Calculated properties

According to rev-vdW-DF2 on r²SCAN+rVV10 geometries, the reaction Si-O + NH3 → Si-NH2 + H-O of one molecule with one Si-O bond in carbon-bridged OSG (SiCOH) with bridging CH2:O = 1:3 (model Si32C16O48H32) (at one 1.62 Å bond picked for a low transition state, with the attacked Si bonded to 4 O, and the leaving O to 2 Si at an angle of 135° to the bond) (remark: not checked against measurements; the glass is a bond-switching model) has a relative energy ΔE of the reactant complex (free gas + empty glass = 0) of -0.15 eV.